Simulation summary

| Compound | Space group | Theory | Result |
|---|---|---|---|
| IrNaCsCl₆ | P312, No. 149 | r2SCAN+rVV10 | effective mass of electrons in the (001) plane 12 m0 |
| Al₄ZnCa₃O₁₀ | Pca2₁, No. 29 | r²SCAN | electron effective mass along [100] 0.46 m0; electron effective mass along b 0.46 m0; effective mass of electrons along the crystallographic c axis 0.47 m0 |
| LiTlC₂O₆ | R-3, No. 148 | r²SCAN | effective mass of electrons in the (001) plane 0.69 m0; effective mass of electrons along the crystallographic c axis 30 m0 |
| CrBe₂TlF₈ | R-3, No. 148 | r2SCAN+U | effective mass of electrons along the crystallographic c axis 26 m0 |
| PdLa₄O₇ | C2/m, No. 12 | r²SCAN | electron effective mass along b 0.20 m0; electron mass 5° off the a-axis 1.4 m0; electron effective mass in a direction tilted 5 degrees from the perpendicular to the ab plane 19 m0 |
| Nb₆Li₅O₁₈ | P1, No. 1 | r²SCAN | electron mass 4° off the a-axis 17 m0; conduction-band effective mass at 16° from the c axis 34 m0 |
| Ti₂MnNa₃S₆ | P-1, No. 2 | r²SCAN | me* at 9° from [1−10] 0.97 m0; me* at 15° from [11−1] 2.5 m0; me* at 14° from [111] 8.3 m0 |
| Fe2PaVO8 | I-4m2 | r2SCAN+U | effective mass of electrons in the (001) plane 14 m0; effective mass of electrons along the crystallographic c axis 5.7 m0 |
| Tl₃Li₂Br₅ | Immm, No. 71 | r2SCAN+rVV10 | electron effective mass along b 0.23 m0; electron effective mass along [100] 0.39 m0 |
| ZrGeCl₆ | C2/m, No. 12 | r2SCAN+rVV10 | me* at 2° from [101] 0.65 m0; electron effective mass along b 7.7 m0; me* at 2° from [10−1] 7.8 m0 |
| InBF₄ | Pnma, No. 62 | r²SCAN | electron effective mass along b 0.67 m0; effective mass of electrons along the crystallographic c axis 0.73 m0; electron effective mass along [100] 1.0 m0 |
| Mn₄MgCuO₈ | P1, No. 1 | r2SCAN+U | me* at 24° from [111] 0.67 m0; me* at 15° from [1−1−1] 0.83 m0; effective electron mass along a direction 5° from [010] 1.4 m0 |